[PET-OMat-S (machine-learned potential)] TaTiGe2Si2(110) surface (F222, No. 22), slab thickness = 8.4 Å: specific surface energy = 1.98 J m-2
[MACE-MPA-0 (machine-learned potential)] RuAsP(100) surface (Pmn21, No. 31), slab thickness = 5.8 Å: specific surface energy = 1.36 J m-2
[PBEsol] Sn4Pd(001) surface (Ccce, No. 68), slab thickness = 6.4 Å: specific surface energy = 0.76 J m-2
[PET-OMat-S (machine-learned potential)] alpha-Ti (P63/mmc), (11-20) surface, 8.8 Å film: specific surface energy = 1.82 J m-2 [lab value: Ti (P63/mmc): mean surface energy 1.7 J/m²]
[PBE] TaLaBa2O6(010) surface (C2/m, No. 12), slab thickness = 6.1 Å: specific surface energy = 0.90 J m-2
[r2SCAN] PbZnS2 (Cm), (010) surface, 7.5 Å film (remark: doubtful: it includes the strain energy of another functional's geometry): specific surface energy = -0.03 J m-2
[PW91] γ-CuTi(100) surface, slab thickness = 9.4 Å: specific surface energy = 2.24 J m-2
[r2SCAN] AlGa4InN6(010) surface (Cm, No. 8), slab thickness = 9.8 Å: specific surface energy = 1.84 J m-2
[PET-OMat-S (machine-learned potential)] wurtzite InN (P63mc), (11-20) surface, 7.1 Å film: specific surface energy = 1.26 J m-2
[PBE+D3(BJ)] 2H-gallium antimonide(10-10) surface, slab thickness = 11.2 Å (remark: doubtful: it includes the strain energy of another functional's geometry): specific surface energy = 0.59 J m-2
[PW91] ordered Hf0.5Ti0.5C(110) surface (P4/mmm, No. 123), slab thickness = 8.9 Å (remark: doubtful: it includes the strain energy of another functional's geometry): specific surface energy = 1.57 J m-2
[rigid-ion Morse (force field)] theta-Al2O3 (C2/m), (001) surface, 5.5 Å film: specific surface energy = 1.91 J m-2 [lab value: Al2O3 (phase not stated): mean surface energy 0.905 J/m² (polycrystal)]
[PBE] Ir2LaSi2(100) surface (I4/mmm, No. 139), slab thickness = 8.3 Å: specific surface energy = 1.59 J m-2
[PBE] CaSrPBr(110) surface (P4/mmm, No. 123), slab thickness = 9.2 Å: specific surface energy = 0.35 J m-2
[EAM (force field)] PtCu2 (P21/m), (001) surface, 12.8 Å film: specific surface energy = 2.57 J m-2
[PET-OMAD-S (machine-learned potential)] MgZnSe2 (P3m1), (11-20) surface, 8.2 Å film: specific surface energy = 0.37 J m-2
[r2SCAN] CrTiN2(110) surface (P4/mmm, No. 123), slab thickness = 8.3 Å (remark: doubtful: it includes the strain energy of another functional's geometry): specific surface energy = 1.36 J m-2
[PBE] ordered InAs0.4Sb0.6(100) surface (I-4m2, No. 119), slab thickness = 4.6 Å: specific surface energy = 0.31 J m-2
[PET-OMat-S (machine-learned potential)] α-chromium(111) surface, slab thickness = 6.5 Å: specific surface energy = 3.61 J m-2 [lab value: Cr (bcc, Im-3m): mean surface energy 2.2 J/m²]
[MEAM (force field)] L12 PdFe3(111) surface (Pm-3m, No. 221), slab thickness = 6.4 Å: specific surface energy = 1.98 J m-2
[LDA] Bi2Ni(001) surface (C2/m, No. 12), slab thickness = 5.5 Å (remark: doubtful: it includes the strain energy of another functional's geometry): specific surface energy = 0.53 J m-2
[PBEsol] Sn4PbTe5(110) surface (I4/mmm, No. 139), slab thickness = 6.4 Å (remark: doubtful: it includes the strain energy of another functional's geometry): specific surface energy = 0.16 J m-2
[PBE+rVV10L] SnHfO4(001) surface (P2/c, No. 13), slab thickness = 5.3 Å (remark: doubtful: it includes the strain energy of another functional's geometry): specific surface energy = 1.37 J m-2
[MACE-MPA-0 (machine-learned potential)] NiCoFe2(100) surface (Pmma, No. 51), slab thickness = 5.3 Å: specific surface energy = 2.31 J m-2
[PBEsol] BiSr2Cs5Sb2(100) surface (I4mm, No. 107), slab thickness = 12.0 Å (remark: doubtful: it includes the strain energy of another functional's geometry): specific surface energy = 0.26 J m-2
[PW91] WC-type ZrS (P-6m2), (11-20) surface, 6.9 Å film (remark: doubtful: it includes the strain energy of another functional's geometry): specific surface energy = 1.75 J m-2
[PBE+D3] wurtzite aluminum antimonide(11-20) surface, slab thickness = 4.4 Å (remark: doubtful: it includes the strain energy of another functional's geometry): specific surface energy = 0.58 J m-2
[PET-OMAD-S (machine-learned potential)] Mo3KS3(0001) surface (P63/m, No. 176), slab thickness = 6.6 Å: specific surface energy = 1.01 J m-2
[LDA] K2Se3 (Cmc21), (110) surface, 6.0 Å film: specific surface energy = 0.29 J m-2
[EAM (force field)] eta2-CuAl(100) surface (C2/m, No. 12), slab thickness = 13.9 Å: specific surface energy = 1.19 J m-2
[PBEsol] B27 titanium monosilicide(010) surface, slab thickness = 5.5 Å (remark: doubtful: it includes the strain energy of another functional's geometry): specific surface energy = 2.14 J m-2
[MACE-MPA-0 (machine-learned potential)] ilmenite-type LiNbO3 (R-3), (0001) surface, 18.5 Å film: specific surface energy = 0.36 J m-2